Calculated properties

Within r²SCAN, Na3WO3F3 (R3) (+2.4% uniaxial strain along [0001]) is found to have a ΔE vs. the undeformed cell of 1.346 meV atom⁻¹ and a uniaxial stress (+ tensile, − compressive) of 1.379 GPa.
Ga₃Co₃Mn₃Nb₂Ta (Imm2) was studied in HSE, where its mixing enthalpy with respect to F4̄3m TaMnCoGa and F4̄3m NbMnCoGa equals -0.096 meV atom⁻¹.
TaBaN₃ (Cmcm) was studied in HSE, where its heat of formation equals -0.79 eV/atom.
Within HSEsol, ordered GaAs₀.₂Sb₀.₈ (Imm2) is found to have a calculated band gap of 0.56 eV. In the lab, GaAs0.2Sb0.8 (alloy, F-43m) shows a band gap of 0.68 eV (polycrystal, 300 K, optical).